Simulation summary

[DFT (PBEsol)] AlAgMo2O8 (P-3m1, #164) (remark: without LO-TO splitting): highest-frequency Γ mode without LO–TO splitting = 978 cm⁻¹
[HSE06 hybrid DFT] Pb6IrO (P-31m, #162) (remark: without LO-TO splitting): highest-frequency Γ mode without LO–TO splitting = 223 cm⁻¹
[PET-OMat-S (machine-learned potential)] HfZrV4Mo2C6 (Pm) (remark: without LO-TO splitting): highest-frequency Γ mode without LO–TO splitting = 698 cm⁻¹
[PET-OMat-S (machine-learned potential)] MnFe2Sn3 (Cmmm, #65) (remark: without LO-TO splitting): highest-frequency Γ mode without LO–TO splitting = 244 cm⁻¹
[MACE-MPA-0 (machine-learned potential)] LaCrN2 (P3121, #152) (remark: without LO-TO splitting): highest-frequency Γ mode without LO–TO splitting = 598 cm⁻¹
[MEAM (force field)] Mn5Ni (P-62m, #189) (remark: without LO-TO splitting): highest-frequency Γ mode without LO–TO splitting = 239 cm⁻¹
[SevenNet-0 (machine-learned potential)] ScCuOSe (R-3m, #166) (remark: without LO-TO splitting): highest-frequency Γ mode without LO–TO splitting = 485 cm⁻¹
[r2SCAN meta-GGA] U3O8 (P-62m) (remark: doubtful; without LO-TO splitting): highest-frequency Γ mode without LO–TO splitting = 485 cm⁻¹
[rVV10] FeMoS4Cl (P4/nmm) (remark: without LO-TO splitting): highest-frequency Γ mode without LO–TO splitting = 428 cm⁻¹
[PET-OMAD-S (machine-learned potential)] HfNbCSn (P-3m1) (remark: without LO-TO splitting): highest-frequency Γ mode without LO–TO splitting = 613 cm⁻¹
[DFT (PBEsol)] Sr4AuIn3 (Pmm2, #25) (remark: doubtful: it relaxed to a cell whose proportions differ from the given one's by over 8%; without LO-TO splitting): highest-frequency Γ mode without LO–TO splitting = 143 cm⁻¹
[r²SCAN+D3(BJ)] ordered AlSe0.5S0.5 (P-3m1, #164) (remark: without LO-TO splitting): highest-frequency Γ mode without LO–TO splitting = 483 cm⁻¹
[PET-OMat-S (machine-learned potential)] Fe3Pd5 (P4/mmm, #123) (remark: without LO-TO splitting): highest-frequency Γ mode without LO–TO splitting = 241 cm⁻¹
[DFT (PBEsol)] SrAg4Ge3 (P4/mmm, #123) (remark: without LO-TO splitting): highest-frequency Γ mode without LO–TO splitting = 233 cm⁻¹
[DFT (PBEsol)] high-temperature La2WO6, -2.25% biaxial strain in the (001) plane (remark: without LO-TO splitting): highest-frequency Γ mode without LO–TO splitting = 885 cm⁻¹
[MACE-MPA-0 (machine-learned potential)] SrCaHf2O6 (P4/mmm, #123) (remark: without LO-TO splitting): highest-frequency Γ mode without LO–TO splitting = 825 cm⁻¹
[DFT (PBEsol)] V9W4 (R-3m, #166) (remark: without LO-TO splitting): highest-frequency Γ mode without LO–TO splitting = 411 cm⁻¹
[r2SCAN meta-GGA] D024 ZrPd3 (P63/mmc) (remark: without LO-TO splitting): highest-frequency Γ mode without LO–TO splitting = 212 cm⁻¹
[SevenNet-l3i5 (machine-learned potential)] CaAg6Sn2 (P4/mmm) (remark: doubtful: it relaxed to a cell whose proportions differ from the given one's by over 8%; without LO-TO splitting): highest-frequency Γ mode without LO–TO splitting = 144 cm⁻¹
[SevenNet-l3i5 (machine-learned potential)] Cd5Hg2Se7 (R3m, #160) (remark: without LO-TO splitting): highest-frequency Γ mode without LO–TO splitting = 180 cm⁻¹
[PET-MAD-S 1.6 (machine-learned potential)] Au4AgSn (Cmmm) (remark: without LO-TO splitting): highest-frequency Γ mode without LO–TO splitting = 132 cm⁻¹
[DFT-LDA] CdSnSeTe, sheet, +1% biaxial strain in its plane (remark: doubtful: the smearing may have much effect on the result; without LO-TO splitting): highest-frequency Γ mode without LO–TO splitting = 184 cm⁻¹
[MACE-MPA-0 (machine-learned potential)] Y2Ni3MnGe4 (P-4m2) (remark: without LO-TO splitting): highest-frequency Γ mode without LO–TO splitting = 252 cm⁻¹
[MACE-MPA-0 (machine-learned potential)] Sr8AuN4 (R-3m) (remark: without LO-TO splitting): highest-frequency Γ mode without LO–TO splitting = 380 cm⁻¹